Computed values

crystal & symmetry & functional & result \\
\hline
Rh₂LaGe₂ & I4/mmm, No. 139 & phonons alone in r2SCAN, at 300 K & mean free path of electrons at 300 K in r2SCAN, with any correction for spin-orbit coupling 8.5 nm; phonon-limited resistivity at 300 K 21.94 μΩ cm \\
Al₃Hf₄ & P6/mmm, No. 191 & the Boltzmann equation for a metal (on r2SCAN's electron-phonon coupling, with PBEsol's spin-orbit correction) & mean free path of electrons at 300 K in r2SCAN, with any correction for spin-orbit coupling 11.8 nm; phonon-limited resistivity at 300 K in r2SCAN, with any correction for spin-orbit coupling 22.06 μΩ cm; resistivity at 300 K of a square wire 8 nm wide in r2SCAN, with any correction for spin-orbit coupling 18.3 μΩ cm; Drude lifetime of the electrons at 300 K in r2SCAN, with any correction for spin-orbit coupling 19.3 fs; ratio of the highest to the lowest resistivity by direction in r2SCAN, with any correction for spin-orbit coupling 2.71; phonon-limited resistivity at 300 K along the best direction in r2SCAN, with any correction for spin-orbit coupling 12.79 μΩ cm \\
lanthanum nickel carbide (LaNiC₂) & Amm2, No. 38 & phonons alone in r2SCAN, at 300 K & mean free path of electrons at 300 K in r2SCAN, with any correction for spin-orbit coupling 2.4 nm; phonon-limited resistivity at 300 K 78.71 μΩ cm \\
Sc₅GeSe₅ & C2/m, No. 12 & phonons alone in r2SCAN, at 300 K & mean free path of electrons at 300 K in r2SCAN, with any correction for spin-orbit coupling 12.1 nm; phonon-limited resistivity at 300 K in r2SCAN, with any correction for spin-orbit coupling 28.42 μΩ cm \\
NbTa₃C & C2/m, No. 12 & the Boltzmann equation for a metal (on r2SCAN's electron-phonon coupling, with PBEsol's spin-orbit correction) & mean free path of electrons at 300 K in r2SCAN, with any correction for spin-orbit coupling 5.1 nm; phonon-limited resistivity at 300 K in r2SCAN, with any correction for spin-orbit coupling 22.41 μΩ cm; resistivity at 300 K of a square wire 8 nm wide in r2SCAN, with any correction for spin-orbit coupling 16.8 μΩ cm; Drude lifetime of the electrons at 300 K in r2SCAN, with any correction for spin-orbit coupling 9.1 fs; ratio of the highest to the lowest resistivity by direction 5.89; phonon-limited resistivity at 300 K along the best direction 12.05 μΩ cm \\
Zr₂HfC₃ & P3̄m1, No. 164 & the Boltzmann equation for a metal (on r2SCAN's electron-phonon coupling, with PBEsol's spin-orbit correction) & mean free path of electrons at 300 K in r2SCAN, with any correction for spin-orbit coupling 24.4 nm; phonon-limited resistivity at 300 K 16.18 μΩ cm; resistivity at 300 K of a square wire 8 nm wide in r2SCAN, with any correction for spin-orbit coupling 60.3 μΩ cm; Drude lifetime of the electrons at 300 K in r2SCAN, with any correction for spin-orbit coupling 28.9 fs; ratio of the highest to the lowest resistivity by direction in r2SCAN, with any correction for spin-orbit coupling 1.00; phonon-limited resistivity at 300 K along the best direction in r2SCAN, with any correction for spin-orbit coupling 16.16 μΩ cm \\
HfNi₂Sb & P6₃/mmc, No. 194 & the Boltzmann equation for a metal (on r2SCAN's electron-phonon coupling, with PBEsol's spin-orbit correction) & mean free path of electrons at 300 K in r2SCAN, with any correction for spin-orbit coupling 4.3 nm; phonon-limited resistivity at 300 K in r2SCAN, with any correction for spin-orbit coupling 49.59 μΩ cm; resistivity at 300 K of a square wire 8 nm wide in r2SCAN, with any correction for spin-orbit coupling 52.9 μΩ cm; Drude lifetime of the electrons at 300 K in r2SCAN, with any correction for spin-orbit coupling 8.9 fs; ratio of the highest to the lowest resistivity by direction 3.54; phonon-limited resistivity at 300 K along the best direction 37.73 μΩ cm \\
B2 BeRh & - & phonons alone in r2SCAN, at 300 K & mean free path of electrons at 300 K in r2SCAN, with any correction for spin-orbit coupling 9.8 nm; phonon-limited resistivity at 300 K 6.03 μΩ cm \\
Au₃Hf & Pmmn, No. 59 & the Boltzmann equation for a metal (on r2SCAN's electron-phonon coupling, with PBEsol's spin-orbit correction) & mean free path of electrons at 300 K in r2SCAN, with any correction for spin-orbit coupling 6.6 nm; phonon-limited resistivity at 300 K in r2SCAN, with any correction for spin-orbit coupling 24.69 μΩ cm; resistivity at 300 K of a square wire 8 nm wide in r2SCAN, with any correction for spin-orbit coupling 28.4 μΩ cm; Drude lifetime of the electrons at 300 K in r2SCAN, with any correction for spin-orbit coupling 9.6 fs; ratio of the highest to the lowest resistivity by direction 2.22; phonon-limited resistivity at 300 K along the best direction 17.77 μΩ cm \\
Th₅As₄Te & C2/m, No. 12 & the Boltzmann equation for a metal (on r2SCAN's electron-phonon coupling, with PBEsol's spin-orbit correction) & mean free path of electrons at 300 K in r2SCAN, with any correction for spin-orbit coupling 5.5 nm; phonon-limited resistivity at 300 K 33.23 μΩ cm; resistivity at 300 K of a square wire 8 nm wide in r2SCAN, with any correction for spin-orbit coupling 48.7 μΩ cm; Drude lifetime of the electrons at 300 K in r2SCAN, with any correction for spin-orbit coupling 9.2 fs; ratio of the highest to the lowest resistivity by direction in r2SCAN, with any correction for spin-orbit coupling 1.20; phonon-limited resistivity at 300 K along the best direction in r2SCAN, with any correction for spin-orbit coupling 30.88 μΩ cm \\
HfSiS & P4/nmm, No. 129 & the Boltzmann equation for a metal (on r2SCAN's electron-phonon coupling, with PBEsol's spin-orbit correction) & mean free path of electrons at 300 K in r2SCAN, with any correction for spin-orbit coupling 23.4 nm; phonon-limited resistivity at 300 K in r2SCAN, with any correction for spin-orbit coupling 21.48 μΩ cm; resistivity at 300 K of a square wire 8 nm wide in r2SCAN, with any correction for spin-orbit coupling 65.1 μΩ cm; Drude lifetime of the electrons at 300 K in r2SCAN, with any correction for spin-orbit coupling 37.3 fs; ratio of the highest to the lowest resistivity by direction 5.48; phonon-limited resistivity at 300 K along the best direction 15.63 μΩ cm \\
Ga₃Ba₄Si & Pmm2, No. 25 & phonons alone in r2SCAN, at 300 K & mean free path of electrons at 300 K in r2SCAN, with any correction for spin-orbit coupling 1.3 nm; phonon-limited resistivity at 300 K in r2SCAN, with any correction for spin-orbit coupling 266.67 μΩ cm \\
CaZr2Rh3 & P4/mmm & phonons alone in r2SCAN, at 300 K & mean free path of electrons at 300 K in r2SCAN, with any correction for spin-orbit coupling 10.5 nm; phonon-limited resistivity at 300 K in r2SCAN, with any correction for spin-orbit coupling 16.29 μΩ cm \\
Ta3Zn & Fm-3m & the Boltzmann equation for a metal (on r2SCAN's electron-phonon coupling, with PBEsol's spin-orbit correction) & mean free path of electrons at 300 K in r2SCAN, with any correction for spin-orbit coupling 2.2 nm; phonon-limited resistivity at 300 K 70.26 μΩ cm; resistivity at 300 K of a square wire 8 nm wide in r2SCAN, with any correction for spin-orbit coupling 84.5 μΩ cm; Drude lifetime of the electrons at 300 K in r2SCAN, with any correction for spin-orbit coupling 6.4 fs; ratio of the highest to the lowest resistivity by direction in r2SCAN, with any correction for spin-orbit coupling 1.00; phonon-limited resistivity at 300 K along the best direction in r2SCAN, with any correction for spin-orbit coupling 70.26 μΩ cm \\
Zn₃PdSc₄ & P4/mmm, No. 123 & phonons alone in r2SCAN, at 300 K & mean free path of electrons at 300 K in r2SCAN, with any correction for spin-orbit coupling 4.9 nm; phonon-limited resistivity at 300 K 25.00 μΩ cm \\
milotaite (PdSbSe) & - & the Boltzmann equation for a metal (on r2SCAN's electron-phonon coupling, with PBEsol's spin-orbit correction) & mean free path of electrons at 300 K in r2SCAN, with any correction for spin-orbit coupling 8.8 nm; phonon-limited resistivity at 300 K in r2SCAN, with any correction for spin-orbit coupling 47.38 μΩ cm; resistivity at 300 K of a square wire 8 nm wide in r2SCAN, with any correction for spin-orbit coupling 96.5 μΩ cm; Drude lifetime of the electrons at 300 K 12.39 fs; ratio of the highest to the lowest resistivity by direction in r2SCAN, with any correction for spin-orbit coupling 1.00; phonon-limited resistivity at 300 K along the best direction in r2SCAN, with any correction for spin-orbit coupling 47.38 μΩ cm \\
AgCu₇ & Fm3̄m, No. 225 & phonons alone in r2SCAN, at 300 K & mean free path of electrons at 300 K in r2SCAN, with any correction for spin-orbit coupling 34.6 nm; phonon-limited resistivity at 300 K 2.19 μΩ cm \\
Pd₂Ca₂Ge & Fdd2, No. 43 & phonons alone in r2SCAN, at 300 K & mean free path of electrons at 300 K in r2SCAN, with any correction for spin-orbit coupling 9.5 nm; phonon-limited resistivity at 300 K 74.02 μΩ cm \\
Zr₂YN₃ & I4/mmm, No. 139 & phonons alone in r2SCAN, at 300 K & mean free path of electrons at 300 K in r2SCAN, with any correction for spin-orbit coupling 5.2 nm; phonon-limited resistivity at 300 K in r2SCAN, with any correction for spin-orbit coupling 22.60 μΩ cm \\
ZrHf₃BN₃ & Pm3̄m, No. 221 & the Boltzmann equation for a metal (on r2SCAN's electron-phonon coupling, with PBEsol's spin-orbit correction) & mean free path of electrons at 300 K in r2SCAN, with any correction for spin-orbit coupling 6.0 nm; phonon-limited resistivity at 300 K in r2SCAN, with any correction for spin-orbit coupling 21.91 μΩ cm; resistivity at 300 K of a square wire 8 nm wide in r2SCAN, with any correction for spin-orbit coupling 33.2 μΩ cm; Drude lifetime of the electrons at 300 K in r2SCAN, with any correction for spin-orbit coupling 7.2 fs; ratio of the highest to the lowest resistivity by direction 1.00; phonon-limited resistivity at 300 K along the best direction 21.91 μΩ cm \\
Mo₂PrSi₂C & P4/mmm, No. 123 & phonons alone in r2SCAN, at 300 K & mean free path of electrons at 300 K in r2SCAN, with any correction for spin-orbit coupling 3.5 nm; phonon-limited resistivity at 300 K in r2SCAN, with any correction for spin-orbit coupling 52.68 μΩ cm \\
La2Rh2Ge & C2/c & phonons alone in r2SCAN, at 300 K & mean free path of electrons at 300 K in r2SCAN, with any correction for spin-orbit coupling 1.3 nm; phonon-limited resistivity at 300 K in r2SCAN, with any correction for spin-orbit coupling 202.49 μΩ cm \\
Ti₃Y₅N₈ & R3̄m, No. 166 & phonons alone in r2SCAN, at 300 K & mean free path of electrons at 300 K in r2SCAN, with any correction for spin-orbit coupling 3.5 nm; phonon-limited resistivity at 300 K 41.72 μΩ cm \\
Bi₅Sc₆Te & C2/m, No. 12 & the Boltzmann equation for a metal (on r2SCAN's electron-phonon coupling, with PBEsol's spin-orbit correction) & mean free path of electrons at 300 K in r2SCAN, with any correction for spin-orbit coupling 12.5 nm; phonon-limited resistivity at 300 K in r2SCAN, with any correction for spin-orbit coupling 26.06 μΩ cm; resistivity at 300 K of a square wire 8 nm wide in r2SCAN, with any correction for spin-orbit coupling 66.0 μΩ cm; Drude lifetime of the electrons at 300 K in r2SCAN, with any correction for spin-orbit coupling 22.5 fs; ratio of the highest to the lowest resistivity by direction 1.05; phonon-limited resistivity at 300 K along the best direction 25.36 μΩ cm \\